Relaxed structures from a DFT study of interstitial O near the interface of SiO2 on Si0.5Ge0.5(001) strained to Si

They can include metastable forms and reference structures, such as a clean host or a free molecule. Learned potentials proposed many of the starting structures, and made any amorphous part.

A periodic cell (Ge88H12O139Si178, charge -2), relaxed in HSE06:
417
Lattice="10.8886 10.8886 0 -10.8886 10.8886 0 0.5626 0.159 30.5215" pbc="T T T"
O -8.043 8.155 0.151
O -2.503 2.721 0.279
O -2.481 13.499 0.292
Si -6.958 9.311 0.632
Si 3.983 9.287 0.587
Si 4.416 15.06 0.64
Si 1.674 17.969 0.604
Si -9.547 12.13 0.718
Si 1.353 12.073 0.744
Si 7.296 12.463 0.733
Si -6.354 14.946 0.69
Si -3.338 7.343 0.799
Si -1.592 9.009 0.809
Si -3.549 12.346 0.796
Si -3.365 18.199 0.766
Si -1.744 19.985 0.756
Si -1.444 3.841 0.881
Si -1.417 14.619 0.857
Si 2.889 5.371 1.788
Ge 0.335 7.906 1.819
Ge -5.25 8.222 1.935
Ge 5.649 8.208 1.939
Si 2.813 16.297 1.882
Si 2.783 10.752 2.024
Si -8.075 10.864 2.025
Ge 5.702 13.658 2.049
Si -2.561 16.346 2.001
Ge 0.132 19.117 1.991
Si -2.587 5.504 2.08
Si -2.527 10.737 2.115
Si 8.282 10.834 2.095
Ge -5.103 13.569 2.103
Ge 0.123 2.651 2.162
Ge 0.132 13.478 2.199
Si 1.555 4.129 3.335
Ge -6.675 6.777 3.314
Ge 4.196 6.76 3.279
Ge 4.189 12.221 3.332
Ge -1.169 6.863 3.434
Si 1.405 9.416 3.376
Si -9.396 9.544 3.443
Ge -6.669 12.253 3.395
Si 1.554 14.95 3.39
Ge -1.175 17.655 3.436
Si -3.894 4.136 3.483
Si -3.992 9.543 3.481
Si 6.894 9.551 3.465
Ge 9.625 12.173 3.541
Si -3.852 15.009 3.482
Ge -1.257 12.122 3.58
Si 2.86 8.162 4.728
Ge 0.16 5.404 4.814
Si -8.01 8.171 4.761
Si -2.602 8.18 4.824
Si 2.891 13.621 4.788
Si -8.013 13.68 4.767
Ge -5.329 16.319 4.8
Ge 0.189 16.264 4.847
Ge 5.547 16.315 4.84
Si -2.579 19.075 4.79
Si -2.576 2.757 4.861
Ge 0.173 10.754 4.909
Ge -5.347 10.873 4.878
Ge 5.533 10.882 4.855
Si -2.55 13.634 4.871
Ge 0.141 21.706 4.918
Si -1.214 4.07 6.237
Ge -3.927 6.809 6.242
Ge 1.574 6.785 6.203
Si -6.726 9.502 6.229
Si 4.149 9.493 6.196
Ge 1.544 12.236 6.216
Ge -9.337 12.279 6.21
Ge 6.961 12.26 6.243
Si -6.691 14.98 6.218
Si 4.187 14.958 6.23
Ge -3.915 17.696 6.21
Ge 1.576 17.683 6.219
Si -1.281 9.485 6.272
Ge -3.919 12.263 6.253
Si -1.208 14.943 6.26
Si -1.275 20.375 6.261
Si -2.578 5.394 7.619
Si 2.876 5.412 7.644
Ge -5.325 8.196 7.65
Ge 0.149 8.151 7.621
Ge 5.572 8.204 7.617
Si 2.852 10.837 7.623
Si -8.045 10.856 7.621
Si 8.292 10.853 7.647
Ge -5.307 13.659 7.638
Ge 5.584 13.651 7.646
Si -2.576 16.289 7.612
Ge 0.148 19.051 7.627
Ge 0.151 2.739 7.655
Si -2.591 10.855 7.658
Ge 0.168 13.612 7.663
Si 2.874 16.293 7.654
Si 1.549 4.068 9.045
Ge -1.237 6.764 9.028
Si 1.512 9.509 9.027
Si 6.947 9.531 9.043
Ge 4.182 12.241 9.011
Ge -6.705 12.251 9.009
Si -3.9 14.974 9.041
Si 6.99 14.968 9.047
Ge -1.239 17.656 9.027
Si 1.513 20.409 9.03
Ge 4.204 6.808 9.057
Si -3.94 9.534 9.053
Ge -1.254 12.237 9.072
Ge 9.632 12.237 9.063
Si 1.549 14.952 9.054
Ge 4.195 17.689 9.076
Ge 0.153 5.379 10.446
Si -2.59 8.16 10.398
Si 8.296 8.164 10.397
Ge -5.332 10.891 10.442
Ge 5.56 10.887 10.442
Si -8.005 13.627 10.446
Si 2.889 13.624 10.45
Ge 0.151 16.27 10.447
Si 2.848 8.205 10.452
Ge 0.146 10.83 10.463
Si -2.589 13.644 10.473
Si 8.298 13.637 10.476
Ge -5.275 16.303 10.457
Ge 5.614 16.295 10.466
Si 2.84 19.094 10.458
Ge 0.141 21.723 10.463
Si -1.288 9.479 11.807
Si 9.598 9.481 11.808
Si -6.727 9.576 11.845
Si 4.164 9.575 11.844
Ge -9.325 12.231 11.847
Ge 1.564 12.229 11.849
Si -1.228 4.068 11.871
Si 4.225 4.072 11.851
Ge -3.88 6.803 11.87
Ge 1.542 6.771 11.851
Ge -3.974 12.287 11.879
Ge 6.915 12.282 11.884
Si -1.23 14.961 11.873
Si 4.226 14.956 11.859
Ge -3.881 17.693 11.868
Ge 1.536 17.662 11.857
Ge 0.177 2.719 13.245
Ge 0.068 8.116 13.211
Ge -5.315 8.241 13.186
Ge 5.575 8.242 13.186
Si -2.658 10.798 13.171
Si 8.231 10.797 13.178
Ge 0.177 13.611 13.244
Ge 0.063 19.008 13.215
Si -2.543 5.409 13.287
Si 2.921 5.404 13.254
Si -8.022 10.883 13.323
Si 2.869 10.883 13.324
Si -2.543 16.301 13.288
Si 2.919 16.292 13.256
Ge -5.336 13.684 13.369
Ge 5.553 13.679 13.377
Ge -1.275 12.136 14.499
Ge 9.615 12.135 14.503
Si 1.593 4.059 14.633
Ge 4.264 6.852 14.624
Si 1.463 9.445 14.555
Si 1.591 14.949 14.638
Ge 4.261 17.741 14.625
Si 1.462 20.334 14.557
Si -3.978 9.533 14.652
Si 6.909 9.531 14.657
Si -3.872 15.034 14.732
Si 7.019 15.032 14.736
Ge -1.25 6.777 14.761
Ge -6.722 12.283 14.823
Ge 4.163 12.281 14.832
Ge -1.255 17.671 14.765
Si 0.051 10.721 15.862
Si -2.515 13.545 15.949
Si 0.053 21.61 15.866
Si 2.801 8.168 15.973
Si 8.375 13.543 15.955
Si 2.802 19.059 15.977
Ge 0.25 5.371 16.07
Ge -5.071 5.715 16.116
Ge 5.824 5.72 16.117
Si -2.643 8.232 16.076
Si 8.242 8.233 16.084
Ge 0.249 16.268 16.071
Si 3.014 2.995 16.212
Ge -5.264 10.88 16.167
Ge 5.62 10.874 16.172
Si 3.005 13.88 16.223
O 1.082 0.871 16.601
O 1.075 11.763 16.6
Si -0.805 3.602 17.231
Si -0.812 14.5 17.224
Si 4.235 4.603 17.345
Si -1.459 9.747 17.349
Si 1.829 6.569 17.381
Si -6.9 9.605 17.363
Si 3.983 9.596 17.366
Si 9.43 9.75 17.353
Si -3.568 12.056 17.406
Si 7.317 12.053 17.407
Si 4.228 15.49 17.35
Si 1.828 17.464 17.388
Si 0.811 2.004 17.726
O 2.298 2.661 17.703
Si 0.793 12.895 17.723
O 2.284 13.547 17.713
Ge -3.952 7.182 17.784
Ge 6.938 7.182 17.795
O 3.072 5.633 17.899
O -2.47 10.934 17.895
O 8.421 10.937 17.899
O 3.068 16.524 17.903
H -7.81 10.566 18.041
H 3.071 10.559 18.04
H -1.24 4.013 18.577
O -5.861 14.858 18.618
H -1.25 14.907 18.57
O 5.018 14.859 18.626
O 1.101 7.193 18.694
O -0.895 8.945 18.665
O -4.065 12.91 18.704
O 6.811 12.906 18.702
O 1.103 18.089 18.704
O -0.894 19.839 18.669
Si -5.549 8.563 18.907
Si 5.33 8.552 18.913
O 0.362 1.238 19.074
O 0.312 12.13 19.061
O -3.341 4.477 19.417
Si -0.249 7.667 19.431
Si -4.557 14.296 19.376
Si 6.326 14.292 19.376
O -3.337 15.37 19.427
Si -0.25 18.562 19.438
O -1.292 6.416 19.476
O -1.288 17.308 19.48
Si -2.872 6.026 19.659
O 5.929 9.85 19.741
O -4.946 9.854 19.744
Si -2.867 16.918 19.675
O -6.132 7.546 20.06
O 4.754 7.537 20.071
Si 0.045 12.146 20.65
Si 0.056 1.258 20.655
O 0.174 8.157 20.909
O -5.033 13.994 20.871
O 5.857 13.988 20.873
O 0.164 19.055 20.919
O -1.538 12.093 21.035
O 9.35 12.085 20.985
O 0.678 2.624 21.215
O -3.141 6.321 21.243
Si -5.234 10.422 21.239
Si 5.648 10.415 21.237
O 0.713 10.79 21.244
O 0.696 13.507 21.187
O -10.178 10.794 21.275
O -6.227 11.689 21.291
O 4.651 11.68 21.294
O -3.122 17.213 21.261
O -7.621 13.868 21.497
O 3.278 13.871 21.529
Si -6.313 7.69 21.668
Si 4.585 7.677 21.682
Si -6.165 13.245 21.737
Si 4.731 13.234 21.743
O -3.832 10.905 21.848
O 7.051 10.917 21.827
Si 0.058 9.447 21.876
O 1.614 15.866 21.927
Si 0.043 20.339 21.893
O 1.624 4.978 21.951
O 3.068 7.274 22.047
O 3.057 18.168 22.023
Si 1.81 3.36 22.094
O -5.948 9.221 22.067
O 4.954 9.21 22.074
O -1.524 9.715 22.111
O 9.351 9.731 22.119
Si -2.278 11.145 22.136
Si 8.605 11.165 22.104
Si 1.805 14.248 22.087
O -5.339 6.713 22.491
O 5.561 6.693 22.494
Si -3.851 6.129 22.693
Si -3.839 17.001 22.71
Si 2.353 6.085 22.882
Si 2.346 16.975 22.851
O -3.89 15.437 23.135
O -3.912 4.576 23.152
O 0.79 9.17 23.273
O -5.681 13.438 23.264
O 5.241 13.412 23.267
O 0.753 20.043 23.297
O 8.757 11.888 23.528
O 1.585 2.818 23.591
O -2.128 11.812 23.586
O 1.546 13.715 23.582
O 3.487 16.154 23.643
O 3.482 5.271 23.69
O -3.127 6.974 23.864
O 1.347 17.592 23.944
O -3.133 17.829 23.901
O 1.331 6.713 23.95
Si -4.678 14.396 24.108
Si 6.213 14.396 24.112
H 2.027 3.229 24.339
H 1.96 14.136 24.341
Si 0.683 8.094 24.473
Si 0.66 18.95 24.483
O -0.85 7.796 24.797
O -0.853 18.608 24.825
O -3.681 13.434 24.921
O 7.245 13.482 24.941
Si -2.79 12.095 25.028
Si 8.118 12.121 24.987
Si 3.949 5.122 25.228
Si -2.279 7.233 25.221
O 5.321 15.218 25.178
O -5.522 15.255 25.174
Si 3.913 15.996 25.185
Si -2.304 18.1 25.274
O -3.692 10.802 25.45
O 7.203 10.842 25.381
O 1.41 8.663 25.77
O 2.718 15.1 25.821
O 1.395 19.526 25.779
O 2.793 4.168 25.856
O 4.067 6.575 25.894
O 4.066 17.442 25.865
O -2.132 5.822 26.01
O 9.349 12.333 26.004
O 7.96 8.426 26.149
O 5.426 8.906 26.103
O -1.582 12.365 26.051
O -2.183 16.727 26.114
O -2.94 8.362 26.179
O -5.448 8.828 26.21
Si -4.006 9.555 26.443
Si 6.869 9.598 26.379
H -8.03 10.604 26.381
H 2.826 10.667 26.356
O 0.839 2.56 26.62
O 0.712 13.614 26.721
Si -6.323 7.662 26.936
Si 4.623 7.72 26.911
Si -8.721 9.442 26.947
Si 2.18 9.484 26.936
Si -0.672 2.215 27.121
Si 2.076 3.478 27.134
Si 1.986 14.505 27.142
Si -0.784 13.158 27.211
O -1.429 3.622 27.448
Si -1.868 5.189 27.482
O 3.317 8.476 27.532
O -7.622 8.396 27.563
O -1.597 14.514 27.569
Si -2.076 16.095 27.623
O 5.68 7.03 27.907
O -3.979 10.157 27.946
O 6.885 10.246 27.872
O -7.723 13.474 27.906
O 3.088 13.593 27.888
O -5.597 15.073 27.945
O 5.284 15.092 27.922
O -5.431 6.862 28.033
O 1.105 9.979 28.038
O 1.56 15.757 28.05
O 1.498 4.628 28.067
O 1.107 20.839 28.056
O -0.685 6.065 28.177
O -3.254 5.322 28.301
O -5.446 12.357 28.252
O 5.359 12.402 28.252
O -0.821 16.912 28.333
O -0.571 12.051 28.386
O 10.362 12.062 28.36
O -3.445 16.278 28.378
Si 4.556 13.772 28.533
Si -6.252 13.74 28.555
Si 6.061 16.354 28.602
Si 5.755 5.576 28.758
Si 0.605 5.544 29.029
Si -4.717 11.13 29.017
Si 6.183 11.197 28.975
Si 0.138 10.754 29.084
Si 11.045 10.769 29.077
Si 0.523 16.431 29.091
O 4.034 5.92 29.259
O 1.558 6.701 29.617
O -0.913 9.711 29.739
O 9.949 9.75 29.707
O -5.8 10.229 29.829
O 1.366 17.608 29.826
H -3.086 7.226 29.899
O 5.176 10.314 29.87
O 7.303 11.904 29.897
H -3.084 18.131 29.856
O -3.624 11.764 30.012
O 4.429 14.082 30.113
O -0.004 4.612 30.186
O -6.348 13.956 30.158
O 0.08 15.303 30.15
O 5.804 16.284 30.205
H 2.534 2.299 30.278
Si 3.083 6.722 30.271
H 2.565 13.146 30.334
O -9.896 11.248 30.365
O 0.983 11.258 30.355
O -4.804 16.112 30.378
O 3.589 8.277 30.488
